First-principles data

We ran PBE+D3(BJ) on the (110) zinc-blende MgSe surface (slab thickness = 12.6 Å) (remark: doubtful: it includes the strain energy of another functional's geometry) and found that its surface energy is 0.69 J/m2.

We ran GGA-PBE on the (010) orthorhombic ordered W0.5Mo0.5 surface (Imma, orthorhombic) (slab thickness = 8.9 Å) and found that its density of states within about 0.2 eV of the Fermi energy is 0.784 states/eV per atom.